Calculated properties

amorphous In-Zn oxide (In:Zn = 1:3), O atom (bonded to 2 In and 2 Zn at 1.91 to 2.33 Å), defect-free, quenched sample 3 by r2SCAN with semicore states (remark: such values missed their lab check; a learned potential made the glass) → nuclear quadrupole coupling constant C_Q of ¹⁷O -2.69 MHz
otherwise clean Si(001)-2×1, reaction SiH2Cl* → SiHCl* + H* (decomposition of an adsorbed fragment; the group's H moves to a surface Si atom that is three or more bonds from its site, and its Si atom bonds to a surface Si atom that is two bonds from its site) at the two atoms of one dimer (Si-SiH2Cl and Ge-Cl), 2.36 nm² cell by transition-state theory on HSE06-D3(BJ)//r2SCAN+rVV10 (remark: r2SCAN+rVV10 missed its lab check on barriers; a bare dimer is flat rather than buckled in some state; a spin crossing wasn't calculated; its electronic state is in doubt) → log10 of the rate constant in s⁻¹ at 400 °C 5.8, log10 of the rate constant in s⁻¹ at 600 °C 7.4, log10 of the rate constant in s⁻¹ at 800 °C 8.4, log10 of the rate constant in s⁻¹ at 1000 °C 9.1
gallium nitride GaN, complex of a Ge dopant on a Ga site and a Ga vacancy defect, charge 0, spin 1, about C1 symmetry, nucleus: N with 3 Ga at 1.92 to 1.93 Å, with the most spin by r2SCAN on HSE06 geometries (remark: in a test radical the isotropic part was over 25% off the all-electron value) → isotropic part of the nitrogen-14 hyperfine tensor 29.6 MHz, ¹⁴N dipolar HFCC A_dip (A∥ = A_iso + 2A_dip) 18.3 MHz
the gas-phase dissociation SiH2ClBr⁺ → SiHClBr⁺ + H by ωB97M-V//ωB97X-D3(BJ) (remark: not checked against measurements) → energy change on dissociation at 0 K 0.82 eV
non-crystalline In–Ga–Zn oxide with [In]:[Ga]:[Zn] = 3:1:1, O atom (bonded to 1 In, 1 Ga and 1 Zn at 1.86 to 2.14 Å), quenched, defect-free, sample ID 1 by r2SCAN with semicore states (remark: such values missed their lab check; a learned potential made the glass) → nuclear quadrupole coupling constant C_Q of ¹⁷O 3.30 MHz
adlayer of Me-amd on Si-terminated CoSi2(111), 1.12 nm² cell, Me-amd: N,N'-dimethylacetamidinate by rev-vdW-DF2 (remark: the surface itself rearranges; a forced packing, past saturation; the thin slab's top layer has slid) → work function at an adsorbate density of 4.5 nm⁻² 1.98 eV, mean net charge per adsorbate from Bader analysis, coverage 4.5 per nm² -0.91 e, work function at an adsorbate density of 5.4 nm⁻² 2.76 eV, mean net charge per adsorbate from Bader analysis, coverage 5.4 per nm² -0.85 e
transfer of one hydrogen atom from adsorbed CH3C to the Mo/N-terminated β-Mo2N(001) surface to leave adsorbed CH2C by rev-vdW-DF2 → breaking C-H bond distance at the TS 1.71 Å, transition-state imaginary-mode wavenumber with immobile slab atoms, sign dropped 745 cm^-1, net atomic Bader charges summed over the adsorbate in the transition state -1.11 e, zero-point energy correction to the forward activation energy -0.11 eV
isolated neutral He–Hf atom pair, most stable electronic state found, E = 0 for the dissociated atoms by scalar-relativistic PBE0 (remark: not checked against measurements) → interaction energy ΔE_int at 0.35 Å 656.3 eV, interaction energy ΔE_int at 0.4 Å 463.8 eV, interaction energy ΔE_int at 0.45 Å 334.6 eV, interaction energy ΔE_int at 0.5 Å 245.5 eV